Computed values

r²SCAN gives ScZrIn<sub>2</sub> (space group #123) a N(E<sub>F</sub>) of 0.57 per eV per atom.

r²SCAN gives V<sub>3</sub>Rh<sub>3</sub>Ir<sub>2</sub> (space group #71) a magnetic polarization J of 0.19 T and a spin polarisation at the Fermi level of 11 %.